DFT results

At the MS2 level, monoclinic Be₈Se₅O₃ [Cm, monoclinic] (remark: doubtful: the cell and its end members may not have kept one structure) shows a ΔE_mix vs. P63mc BeO and P63mc BeSe of 315.8 meV per atom.